Computed values

| compound | symmetry | system | theory | remark | result |
|---|---|---|---|---|---|
| the gas-phase dissociative electron attachment e⁻ + SnH(OMe)3 → SnH(OMe)2 + OCH3⁻ | - | - | r2SCAN-D4//ωB97X-D3(BJ) | not checked against measurements | thermochemical threshold at 0 K 1.56 eV |
| the gas-phase dissociation Ru(EtCp)(CO)2⁺ (rearranged) → Ru(CO)2⁺ + EtCp | - | - | ωB97M-V//ωB97X-D3(BJ) | not checked against measurements | E_diss at 0 K 4.85 eV |
| gaseous MoO3 | - | - | PBE0-D3(BJ) | - | Mo-L bond length (L bound through O) 1.690 Å; IAO charge on the central Mo 1.71 e; Bader charge of the central Mo atom 2.53 e |
| bare Co(0001) slab | - | reaction Ru(EtCp)2 → C14H17Ru* + H* (by C-H scission; Ru(EtCp)2 = bis(ethylcyclopentadienyl)ruthenium) at a full inhibitor layer of aniline (bound by aniline → C6H6N* + ½ H2; 2.0 per nm²), less one molecule per cell,, 1.47 nm² cell | r2SCAN+rVV10 | an unconfirmed saddle | Bader partial charge on the reacting Co atom in the transition-state structure 0.00 e; Bader partial charge on the reacting C atom in the transition-state structure -0.36 e; Bader partial charge on the reacting H atom in the transition-state structure -0.03 e |
| reaction Zn(N(CH3)2)(C2H5)* → Zn(C2H5)* + N(CH3)2* on Mo(110) | - | - | rev-vdW-DF2 | this method puts whole depositions too far uphill | ΔE_rxn (species adsorbed separately) -0.46 eV |
| isolated neutral W–Au atom pair | - | lowest electronic state found | scalar-relativistic r2SCAN | - | HOMO energy at 0.45 Å -3.39 eV; HOMO energy at 0.5 Å -3.97 eV; HOMO energy at 0.6 Å -4.28 eV; HOMO energy at 0.7 Å -4.78 eV; HOMO energy at 0.8 Å -4.92 eV; HOMO energy at 0.9 Å -4.91 eV |
| cubic indium oxide | - | complex of an In vacancy and a Si substitutional on In, charge -2, on the In site with 6 O at 2.18 Å and the In site with 6 O at 2.13 to 2.23 Å, atom: In with 6 O at 2.07 to 2.41 Å, 3.3 Å from the defect | HSE06 ΔSCF on r2SCAN geometries | such values missed their lab check, which had only other elements | In 3d binding energy shift with respect to the corresponding site in the pristine bulk -0.73 eV; ΔE_B(In 3d) relative to the perfect-crystal In site average -0.72 eV |
| an O vacancy with added 2 H near the interface of amorphous Al2O3 on amorphous InGaZn4O7 | - | 5.2 Å into the amorphous Al2O3 from interface 1 | r2SCAN | one site in one model; a nearby site is lower; a lower state of another sort isn't counted; includes a wider rearrangement of the stack; a lower structure may be missing; the passivant doesn't stay bonded at the defect; an unsure charge correction; not checked against measurements | energy required to remove 2 H as free atoms, with E_F at the VBM of amorphous InGaZn4O7 7.57 eV; E_b relative to 2 free H atoms (positive if bound), E_F at midgap of a-InGaZn4O7 6.25 eV; E_b relative to 2 free H atoms (positive if bound), E_F at the CBM of a-InGaZn4O7 4.93 eV |
| wurtzite AlN with B on 8.33% of the cation sites, with the dopants filling adjacent basal planes in turn | - | stress-free, Al44B4N48 cell | HSE06 on r2SCAN+rVV10 geometries | this method missed its lab check | calculated E_g (counting any defect levels) 5.0 eV |
| amorphous SiBCN with 8 at.% H (Si28B24N54C8H10 model) | - | reaction B-C + HF → B-F + H-C of one molecule with one B-C bond, at one 1.61 Å bond picked as typical, with the attacked B bonded to 2 N and 1 C, and the leaving C to 1 B and 3 Si at angles of 102°, 110° and 132° to the bond, at the transition state | r2SCAN+rVV10 | the glass is a bond-switching model | QTAIM charge of the attacked B center 2.19 e; net Bader charge on the departing C -2.51 e; Bader charge of the fluorine from the molecule -0.74 e; Bader charge on the transferred H atom 0.42 e |
| [MnF2(H2O)4]+ (solvent: water) | - | octahedral, quintet | B3LYP-D4/C-PCM with 12 explicit outer waters | - | ⟨d(Mn–F)⟩ 1.815 Å; mean manganese–oxygen distance for inner-sphere water ligands 2.120 Å; number of H-bonds donated to outer-shell waters 8; H-bond count with outer waters (solute as acceptor) 3 |
| the reaction Ru(tmm)(CO)3* → Ru(CH2C(CH)CH2)(CO)3* + H* on Ru(0001) | - | tmm: trimethylenemethane | harmonic transition-state theory on RPBE//rev-vdW-DF2 | a ligand is bound by another atom than usual | log10(k_rev/s⁻¹) at 300 °C, per site at unit coverages 2.8 |
| cubic Laves phase HfMo2 | - | - | RPBE | not checked against measurements | EPC constant λ 0.271; transport lambda from the Eliashberg transport spectral function, 2∫α²_trF(ω)/ω dω 0.277; logarithmic average phonon frequency ω_log 17.8 meV |
| perovskite BaSnO3 | - | (001) film at +1% biaxial strain, space group P4/mmm, pseudocubic axes a ≤ b | PBEsol on r2SCAN+rVV10 geometries | not checked against measurements | average oxygen Born charge along a -2.41 e; average Born effective charge of O along the b axis -2.41 e; ⟨Z*_cc⟩ of O -2.40 e |
| low-density non-crystalline InGaZnO4 (mass density 5.24 g/cm³) | - | O atom (bonded to 1 In and 2 Ga; 2.55 Å from the defect) at an O vacancy holding one H (charge -1; as H on metal; the missing O was bonded to 1 In, 1 Ga and 1 Zn; nearest metals Zn at 1.5 Å, Ga at 1.9 Å, In at 2.2 Å, Zn at 2.7 Å and In at 3.1 Å) | HSE06 on r2SCAN geometries | such values missed their lab check; a learned potential made the glass; metals trap two of the electrons, and in HSE06 such forms are almost never as stable as charge +1 | ¹⁷O C_Q 5.82 MHz |
| gas-phase dissociation RuMe(CO)⁻ → Ru(CO) + CH3⁻ | - | - | ωB97M-V//ωB97X-D3(BJ) | not checked against measurements; a ground state's spin is unsure | E_diss at 0 K 3.36 eV |
| decomposition of surface-bound CH3CH2O to surface-bound CH3CHO and hydrogen adatom on Ir(111) | - | - | harmonic transition-state theory on rev-vdW-DF2 | this method missed its lab check on barriers | log10 of the forward rate constant in s⁻¹ at 200 °C 12.5; log10 of the forward rate constant in s⁻¹ at 300 °C 12.6; log10 of the forward rate constant in s⁻¹ at 400 °C 12.6; log10(k_rev/s⁻¹) at 300 °C, per site at unit coverages 8.9 |
| aqueous cleavage of the Ti-O bond of Ti(OH)3-OSi(OH)3 (a cluster model of a silicate of Ti) by water | - | 3 further explicit waters, in pure water, hydrolysis | r2SCAN-D4/SMD//B3LYP-D4 | this method missed its lab check; includes the metal's uptake of water; the metal may hold too few waters; forms with a further bridge, which can be much lower, were left out | complexation free energy at 25 °C (reactant complex minus separated reactants) -8.4 kJ/mol; free energy barrier to Ti–O bond breaking measured from the isolated reactants at 25 °C 21.0 kJ/mol; G_rel of the product complex (25 °C, reference: infinitely separated reactants) 10.7 kJ/mol |
| Si(100)-(2×1), with one H on each dimer atom | - | reaction Si-H* + PH2(tBu) → Si-PH(tBu)* + H2 (PH2(tBu) = (tert-butyl)phosphine), 1.18 nm² cell | ωB97M-V//r2SCAN+rVV10 | not checked against measurements | energy of the separated products relative to the separated reactants -0.33 eV |
| bare (100) face of W | - | recoil ejection of W from the surface, kick along the outward normal to the W atom, which has 9 W-W bonds to the surface and is outermost, 0.80 nm² cell at 0 K, one trajectory after a recoil of 8.911 eV | r2SCAN molecular dynamics | - | maximum force opposing ejection of the W atom 3.48 eV/Å; upward shift of the tungsten atom where the force is largest 0.87 Å; polar emission angle as the W comes clear of the surface 0 degrees; lateral kinetic energy of the W atom as it clears the surface 0.00 eV; slab kinetic energy as the W atom clears the surface 0.35 eV; largest substrate-atom displacement u_max at the instant the emitted W gets clear 0.14 Å |
| bare RuAl(110) surface | - | O atom (bonded to H and C, and to Ru of the surface) of intact adsorbed EtCOOH, coverage 1.00 per nm² | PBEsol ΔSCF on r2SCAN+rVV10 geometries | its lab check passed, but had no case like this | O 1s core-level binding energy relative to E_F (calibrated against one experimental peak) 533.28 eV |
| cleavage of nitrogen from surface-bound HCN, with CH and N both staying adsorbed, on Mo5Si3(110) terminated by silicon | - | - | r2SCAN+rVV10//rev-vdW-DF2 | the same calculation in rev-vdW-DF2 missed its lab check | activation energy from the adsorbed reactant 0.88 eV; energy of the activated complex relative to the reactant in the gas phase -0.89 eV |
| reaction CBrI3(g) + e⁻ → CBrI2⁻(g) + I(g) | - | - | ωB97M-V//ωB97X-D3(BJ) | not checked against measurements | thermochemical threshold at 0 K -0.78 eV |
| [Ga(H2O)6]³⁺ + CHN4⁻ ⇌ [Ga(CHN4)(H2O)5]²⁺ + H2O in water | - | ligand, in any protonation state: tetrazolate | ωB97M-V/SMD//B3LYP-D4 with no outer waters | this method missed its lab check; the method's mean absolute error on like measurements is 8.1 log units | log K for binding at 25 °C 9.4; ΔG°_rxn(25 °C) -53.7 kJ/mol |
| quartz (silica) | P3221, No. 154 | Ir substitutional on Si, charge -3, spin 1, about C1 symmetry, nucleus: O with 1 Si at 1.56 Å and 1 Ir at 2.18 Å, 2.18 Å from the atom with the most spin | DD-PBE0 on HSE06 geometries | the ground state is unsure | isotropic hyperfine interaction with the oxygen-17 nucleus -58.9 MHz; anisotropic ¹⁷O hyperfine coupling constant b (A∥ = a + 2b) -8.69 MHz; ¹⁷O quadrupole coupling constant -3.77 MHz; N↑ − N↓ in the atom's Voronoi cell 0.136 electrons |
| amorphous In-Zn mixed oxide with a molar In-to-Zn ratio of 1:5 | - | O atom (bonded to 2 In and 2 Zn; 3.42 Å from the defect) at an O vacancy (charge 0; the missing O was bonded to 3 In; nearest metals In at 1.8 Å, In at 1.9 Å, In at 2.3 Å, Zn at 3.1 Å and Zn at 3.2 Å) | r2SCAN | such values missed their lab check; a learned potential made the glass | ¹⁷O C_Q 3.53 MHz; EFG tensor asymmetry 0.27 |
| the reactant complex of the gas-phase reaction MoO2Br2 + Si(NH2)3 → MoO2Br + SiBr(NH2)3 | - | doublet; second reactant: a molecular model of a K centre, which is a threefold Si with an unpaired electron; surface modeled: silicon nitride | ωB97M-V//ωB97X-D3(BJ) | not checked against measurements | enthalpy change from the free reactants at 298 K -99.4 kJ/mol |
| electron-induced fragmentation of a free Ni(O2CH)2 molecule into Ni(O2CH) + O2CH⁺ + 2e⁻ with the ion in a rearranged structure | - | - | B2GP-PLYP-D3(BJ)//ωB97X-D3(BJ) | not checked against measurements; a ground state's spin is unsure | thermochemical threshold at 0 K 11.27 eV |
| H-covered GaN(0001) | - | neutral C atom on N's site, H on three top atoms in four, 1.05 nm² cell | rev-vdW-DF2//r2SCAN+rVV10 | r2SCAN+rVV10 missed its lab check; the polar slab has an unscreened field | E(layer 2) − E(layer 6) -0.24 eV; segregation energy from layer 6 to layer 4, negative if favorable -0.09 eV |
| Re on Mo's site in free-standing monolayer 2H-MoSe2 | - | - | dielectric-dependent range-separated hybrid r2SCAN | such values missed their lab check | (0/+) donor level above the valence band 1.51 eV; (0/+) donor level below the conduction band 0.93 eV; position of the +1/0 defect transition level relative to E_vac -4.48 eV; (-/0) acceptor level above the valence band 2.27 eV; (-/0) acceptor level below the conduction band 0.16 eV; position of the 0/-1 defect transition level relative to E_vac -3.71 eV |
| a free-standing (100) film of 6 cation layers cut from antipolar orthorhombic (Pbca) HfO2 | - | indexed on a 10.0 × 5.2 × 5.0 Å cell, with 4 H2O taken up on each face per 26 Å² cell | PBEsol on r2SCAN+rVV10 geometries | not checked against measurements | energy with respect to the bulk monoclinic (P21/c) phase and isolated H2O at 0 K -248.5 meV per cation; polymorph energy of the bulk from which the slab was cut, measured from the monoclinic (P21/c) bulk 42.3 meV per cation |
| wurtzite Al0.67Sc0.33N with Mg on 12.5% of the cation sites and compensating vacancies on 4.17% of the N sites | - | stress-free, one quasi-random Al26Sc16Mg6N46 cell, single domain | r2SCAN | the same calculation in r2SCAN+rVV10 missed its lab check | piezoelectric coefficient d33 33.9 pm/V; piezoelectric coefficient d31 -11.6 pm/V; piezoelectric coefficient d15 -2.4 pm/V; film piezoelectric modulus d33,f under substrate clamping, along c 16.97 pm/V |